First-principles data

DFT (r2SCAN) predicts that double perovskite tricalcium tungstate has a nearest neighbours (W–O) of 1.92 Å and a nearest neighbours (Ca–O) of 2.27 Å. hybrid DFT (HSE06) predicts that interstitial Au diffusion in aluminium nitride (AlN) (q = -1) (remark: this method missed its lab check) has a migration barrier (within the (0 0 1) plane) of 0.46 eV.